Computed values

AlHf₄P (I422) by DFT (r2SCAN) => B0 139 GPa
Sc₈Te (I4/mmm) by DFT (r2SCAN) => B0 59 GPa
NaCl-type BiGd by DFT (r2SCAN) => B0 56 GPa
CuSb₂Ti₅ (I4/mcm) by DFT (r2SCAN) => B0 123 GPa